| crystal | space group | functional | remark | result |
|---|---|---|---|---|
| zinc cobalt oxide (ZnCoO3) | No. 2 | r2SCAN+U | - | elastic tensor component C11 355 GPa; elastic tensor component C12 152 GPa; elastic tensor component C13 126 GPa; elastic tensor component C22 335 GPa; elastic tensor component C23 127 GPa; elastic tensor component C33 265 GPa |
| C2I3N2Rb | No. 59 | r2SCAN+rVV10 | - | pressure derivative of the band gap 11.7 meV/GPa; calculated slope of Eg versus the natural logarithm of volume -0.12 eV; calculated derivative of the smallest direct gap with respect to ln V -1.31 eV; incompressibility K 10.6 GPa |
| sodium silver bromide (NaAgBr4) | No. 14 | r2SCAN+rVV10 | - | shortest Ag–Br bond length 2.47 Å; shortest Na–Br bond length 2.89 Å |
| AlFO3Sr2 | No. 129 | r2SCAN | - | formation energy relative to the convex hull 17 meV per atom; crystal binding energy relative to isolated atoms 5.80 eV atom⁻¹; density 4.88 g cm⁻³ |
| Ir5PtAl6 intermetallic | No. 65 | r2SCAN | metallic, and in good metals electrons carry most of the heat | Pugh's ratio B/G 2.09; longitudinal wave speed cL 5.43 km s⁻¹; vt 2.93 km s⁻¹; average acoustic velocity 3.27 km s⁻¹; Debye temperature (ΘD) 408 K; minimum lattice thermal conductivity κ_min 1.1 W/(m K) |
| CuAu14In | Amm2 | r2SCAN | - | avg. Bader vol. (Cu) 12.3 Å3; avg. Bader vol. (Au) 18.0 Å3; avg. Bader vol. (In) 15.1 Å3 |
| HgV4O10 | C2/m | r2SCAN+U | - | normalized volume derivative of the magnetic moment, (V/M)(dM/dV) 0.19; incompressibility K 49.9 GPa |
| calcium lanthanum gallium sulfide (CaLaGa3S7) | No. 4 | r2SCAN | - | electron effective mass me* at 10° from a 0.68 m₀; electron mass parallel to the b-axis 0.81 m₀; conduction-band effective mass at 10° from the normal to the (001) plane 1.0 m₀ |